First-principles data

Within PET-OMat-S (machine-learned potential), Li2PbSnS2Se2 (C2, No. 5) is found to have a volume per atom of 24.8 Å³/atom.